First-principles data

GaAl6P6As [R3m], neutral Al vacancy (site 3 of 6), 42-atom cell, from the pure elements by HSE06 (remark: doubtful: it includes the strain energy of another functional's geometry) => formation energy 5.67 eV
TaO₂F [#74], neutral Ta vacancy (VTa), 32-atom cell, from the pure elements by LDA (remark: doubtful: it includes the strain energy of another functional's geometry) => formation energy 16.52 eV
Ca₂Ir₂GeSi [#99], neutral Ir antisite on the Ge site (IrGe), 24-atom cell, from the pure elements by r2SCAN => formation energy 1.68 eV
Ti₂VO₅ [#15], neutral O vacancy (Vac_O) (next to 2 Ti and 1 V), 32-atom cell, from the pure elements by r2SCAN => formation energy 6.30 eV